Simulation summary

(11-20)-oriented Ru3Ir2Ni surface (P3m1), d_slab = 5.4 Å by HSE => N(E) within ~0.2 eV of EF 0.978 states/eV per atom
In4GaAlN6 (P3), neutral interstitial O, 36-atom supercell, referenced to the pure elements by mBEEF (remark: doubtful: it includes the strain energy of another functional's geometry) => defect formation enthalpy ΔHf 0.32 eV
ZnAl2O4 spinel (Fd-3m), Cr substituting for Al, 1 in 8 by r2SCAN+rVV10 => total spin moment per cell 3 μ_B, largest atomic spin magnetic moment 2.570 μ_B
MgAl2Se4 (I-4), neutral Al vacancy (site 1 of 2), 35-atom cell, from the pure elements by PBEsol+D3(BJ) (remark: doubtful: it includes the strain energy of another functional's geometry) => defect formation enthalpy ΔHf 5.16 eV